First-principles data

Calculations on triclinic BiFO2Pb (space group P-1) with DFT-HSE06 yield a calculated minimum direct band gap of 3.23 eV.